Computed values

HfIrGa [P-62m]; r²SCAN; hydrostatic bulk modulus 175 GPa
Y<sub>5</sub>In<sub>3</sub>Al [No. 193]; r²SCAN; hydrostatic bulk modulus 57.8 GPa
Ba3Ta2N5F2 [I4/mmm]; r²SCAN; hydrostatic bulk modulus 106 GPa
Ba<sub>3</sub>Ti<sub>2</sub>O<sub>6</sub> [No. 139]; r2SCAN+U; hydrostatic bulk modulus 97.7 GPa
BaGa<sub>2</sub>Ge<sub>2</sub>O<sub>8</sub> [No. 15]; r²SCAN; hydrostatic bulk modulus 72.9 GPa
CsSnSb [No. 186]; r2SCAN+rVV10; hydrostatic bulk modulus 24.6 GPa
La5InGa2 [I4/mcm]; r²SCAN; hydrostatic bulk modulus 38.0 GPa
strontium rhodium titanium oxide Sr3RhTiO7 [I4mm]; r²SCAN; hydrostatic bulk modulus 152 GPa
Sr<sub>2</sub>TiNbO<sub>6</sub> [No. 123]; r2SCAN+U; hydrostatic bulk modulus 186 GPa
AgBSe2 [Cc]; r²SCAN; hydrostatic bulk modulus 14.5 GPa
LuCuW2O8 [P2/c]; r²SCAN; hydrostatic bulk modulus 113 GPa
C<sub>16</sub>H<sub>12</sub>CdN<sub>2</sub>O<sub>8</sub> [No. 13]; r2SCAN+rVV10; hydrostatic bulk modulus 12.5 GPa
Ca<sub>2</sub>AuSb [No. 225]; r2SCAN+rVV10; hydrostatic bulk modulus 51.2 GPa
Ba7SnBi2O2 [I4/mmm]; r2SCAN+rVV10; hydrostatic bulk modulus 38.0 GPa
Y<sub>3</sub>CTe [No. 63]; r²SCAN; hydrostatic bulk modulus 70.9 GPa
MgZr<sub>5</sub>In<sub>4</sub> [No. 123]; r²SCAN; hydrostatic bulk modulus 90.2 GPa
η-carbide-type Ti<sub>4</sub>Cu<sub>2</sub>O; r²SCAN; hydrostatic bulk modulus 161 GPa
Ca2CeThP4 [P2/m]; r2SCAN+rVV10; hydrostatic bulk modulus 72.9 GPa
Pb2SmAl3O8 [Pn-3m]; r²SCAN; hydrostatic bulk modulus 108 GPa
dysprosium nickel silicide DyNi10Si2 [P4/nmm]; r²SCAN; hydrostatic bulk modulus 183 GPa
LiGaBr<sub>4</sub> [No. 14]; r2SCAN+rVV10; hydrostatic bulk modulus 13.6 GPa
WCr<sub>4</sub>Ir [No. 216]; r²SCAN; hydrostatic bulk modulus 270 GPa
Mg3AsN [P4/mbm]; r²SCAN; hydrostatic bulk modulus 93.9 GPa
Th<sub>2</sub>S<sub>3</sub> [No. 62]; r²SCAN; hydrostatic bulk modulus 96.3 GPa